Calculated properties

crystal; case; functional; remark; lg of the uptake rate on NiSi(010) relative to that on SiO2, at 250 °C; lg of the uptake rate on NiSi(010) relative to that on SiO2, at 400 °C; lg of the uptake rate on NiSi(010) relative to that on SiO2, at 550 °C
bare NiSi(010), in the setting Pnma, whose b is the shortest axis versus amorphous SiO2 with 4.1 OH per nm²; initial uptake of MoCl5 with no inhibitor, precursor partial pressure 10 Pa; transition-state theory on r2SCAN+rVV10 (no better than guessing on published processes); "this method missed its lab check on sticking probabilities; first steps on ideal surfaces, not a film's selectivity; one patch of a glass that a learned potential made; the slab has a lower form; this approach missed its lab check on selectivity; uptake on NiSi(010) may be too high; uptake on SiO2 may be too low"; 1.0; 1.8; 2.2